First-principles data

Bi2 O5 Ti1(110) (Cmc2₁), top layer Bi, then O, from the bulk band edges
functional: HSE
electron affinity: 2.37 eV

Cu1 Hf1 S3 Tl1(011) (Cmcm), top layer Cu, then S, from the bulk band edges
functional: HSE
electron affinity: 3.91 eV

chalcopyrite silver gallium selenide(101), top layer Ag, then Se, from the bulk band edges
functional: HSE
electron affinity: 4.33 eV

P1 Rh1 Sb1(010) (P2₁/c), top layer SbP, then Rh, from the bulk band edges
functional: r²SCAN
electron affinity: 4.73 eV

α-magnesium orthogermanate(100), top layer Mg, then 2 O, from the bulk band edges
functional: HSE
electron affinity: 1.27 eV

bismuth orthosilicate(110) (I-43d), top layer a half-occupied layer of O, then a half-occupied layer of Bi, a half-occupied layer of O, Si, 2 O, Bi, O, O, Si, O, O, Bi, 2 O, Si and 2 O, from the bulk band edges
functional: HSE
electron affinity: 1.85 eV

NiGa2O4 (Imma), (110) surface, ending in half a plane of Ga over NiGaO4, from the bulk band edges
functional: HSE
electron affinity: 3.54 eV

La2 Mg1 Mo1 O6(1-11) (P-1), top layer 2 O, then O, from the bulk band edges
functional: HSE
electron affinity: 2.89 eV

Ba1 La2 S4(001) (Pnma), top layer S, then S and Ba, from the bulk band edges
functional: HSE
electron affinity: 3.67 eV

Au2 Br11 Cs3(010) (P2₁/c), top layer Br, then Cs, from the bulk band edges
functional: r2SCAN+rVV10
electron affinity: 4.82 eV

high-temperature hexagonal barium aluminate(10-10), top layer Ba₂O₂, then Al₂O, from the bulk band edges
functional: r²SCAN
electron affinity: 0.56 eV

vacancy-ordered double perovskite potassium hexabromostannate(311) (Fm-3m), top layer Br (out of KBr₃), then KBr₂ (out of KBr₃) and Sn, from the bulk band edges
functional: HSE
electron affinity: 5.18 eV

O8 Rb1 V3(011) (P2₁/m), top layer O, then O and O, from the bulk band edges
functional: r²SCAN
electron affinity: 5.39 eV

HP3-silicon disulfide(112), top layer a half-occupied layer of S, then S and Si, from the bulk band edges
functional: HSE
electron affinity: 3.31 eV

yttrium oxytungstate(010) (P2₁2₁2₁), top layer a half-occupied layer of Y, then 4 O, 3 O, YO, Y, 3 O, W₂O, W₂O, 3 O, Y, YO, 3 O, 4 O, 4 Y and 4 O, from the bulk band edges
functional: r²SCAN
electron affinity: 2.29 eV

monoclinic scandium oxyfluoride(11-1) (P2₁/c), top layer F, then O, from the bulk band edges
functional: r²SCAN
electron affinity: 2.17 eV